Computed values

| Crystal | Symmetry | Theory | Energy of the first 4f → 5d absorption band of Eu²⁺ [eV] | Eu²⁺ 5d–4f emission energy [eV] |
|---|---|---|---|---|
| SrHf(BO3)2 | R-3 | r²SCAN+U ΔSCF, scaled to measurement | 3.14 | 2.88 |